DFT results

Compound & Symmetry & Case & Method & Theoretical band gap [eV] \\
\hline
intermetallic Y$_2$Hf$_2$Ir$_3$ & R$\bar{3}$m & (10$\bar{1}$1) slab, film thickness 7.8 Å & r2SCAN meta-GGA & 0.00 \\
Pd2AgCuIn & R3m & (11-20) surface, 7.2 Å film & r2SCAN meta-GGA & 0.00 \\